First-principles data

We ran RPBE//rev-vdW-DF2 on the surface reaction cyclo[C(CHCH2)CHCHCHCHCH](ads) → cyclo[C(CHCH)CHCHCHCHCH](ads) + H(ads) on Ru(10-11) and found that its activation barrier from the adsorbed reactant is 0.47 eV and its energy of the transition state relative to the gas-phase reactant is -1.25 eV.